{"formula": "bare monoclinic-phase HfO2 (001) substrate", "case": "surface O atom (bonded to 2 Hf, and to B of the adsorbate; 0.2 Å above the adsorbate-free surface's top heavy atom) beside reacted B2H6 (split into BH2 (on Hf and O) and BH4 (on Hf)), coverage = 0.95/nm2", "xc": "r2SCAN+rVV10", "remark": "the surface is metastable, as it has a lower form; other products may be lower", "d_min(O–Hf) [Å]": 2.14, "length of the longest oxygen–hafnium bond [Å]": 2.21, "O–B bond length to the adsorbate [Å]": 1.35}